DFT results

Calculations on In2W2N3 (P63/mmc) (no spin) with r2SCAN yield a D<sub>calc</sub> of 10.99 g cm⁻³, a cohesive energy of 5.36 eV per atom and a density of states at the Fermi level of 0.236 per eV per atom.
With r2SCAN, we obtain for Pd3Au8 (C2/m) a D<sub>calc</sub> of 17.08 g cm⁻³, a decomposition energy (negative if stable) of -3 meV/atom, a cohesive energy of 3.71 eV per atom and a density of states at the Fermi level of 0.26 per eV per atom.
With r2SCAN+rVV10, we obtain for ZnAlPO (P1) a D<sub>calc</sub> of 3.79 g cm⁻³, a decomposition energy (negative if stable) of 118 meV/atom and a cohesive energy of 4.47 eV per atom.
With r2SCAN+rVV10, we obtain for LaCo<sub>2</sub>As<sub>3</sub> (Pmmn) a D<sub>calc</sub> of 7.61 g cm⁻³, a decomposition energy (negative if stable) of 99 meV/atom, a cohesive energy of 4.56 eV per atom and a density of states at the Fermi level of 0.43 per eV per atom.
With r2SCAN, we obtain for PtAu<sub>2</sub>MoO<sub>6</sub> (P2<sub>1</sub>/m) a D<sub>calc</sub> of 7.98 g cm⁻³, a decomposition energy (negative if stable) of 86 meV/atom and a cohesive energy of 4.47 eV per atom.
Calculations on Y2Ge3N4 (Pma2) with r2SCAN yield a D<sub>calc</sub> of 5.63 g cm⁻³, a decomposition energy (negative if stable) of 134 meV/atom, a cohesive energy of 5.14 eV per atom and a density of states at the Fermi level of 0.01 per eV per atom.
Calculations on Hf<sub>6</sub>Ge (C2/m) with r2SCAN yield a D<sub>calc</sub> of 12.84 g cm⁻³, a decomposition energy (negative if stable) of 69 meV/atom, a cohesive energy of 6.25 eV per atom and a density of states at the Fermi level of 0.62 per eV per atom.
With r2SCAN+U, we obtain for Mn<sub>7</sub>HfO<sub>12</sub> (Pa-3) a D<sub>calc</sub> of 5.62 g cm⁻³, a decomposition energy (negative if stable) of 46 meV/atom and a density of states at the Fermi level of 0.14 per eV per atom.